{"compound": "AgIn2Te3I", "space_group": "Cm", "method": "HSE06 hybrid DFT", "computed band gap [eV]": 1.3}
{"compound": "AgIn2S3I", "space_group": "Cm", "system": "start: r²SCAN", "method": "GW (G0W0@r²SCAN)", "computed band gap [eV]": 1.9}